Crystal & Space group & Theory & Formation energy [eV atom⁻¹] \\
\hline
RhRu₅Ta₂ & Amm2, #38 & SOGGA & -0.23 \\
NbNi₂ & P6₃/mmc, #194 & DFT-PBEsol & -0.22 \\